Computed values

PBEsol gives TiSiO4 (Cmmm, No. 65) a calculated band gap of 1.05 eV.

PBE+D3 predicts that ordered In0.5Ga0.5S0.5Se0.5 (R3m, No. 160) (+1.5% uniaxial strain along [11-20]) has a calculated band gap of 0.75 eV.

HSE06 gives Ga5AlAs3Sb3 (P3m1, No. 156) (remark: doubtful: the step to a band edge, which was taken from another method's bands, may not hold here) a calculated band gap of 0.00 eV.

LDA gives Ta3B2Si (P-3m1) a calculated band gap of 0.00 eV.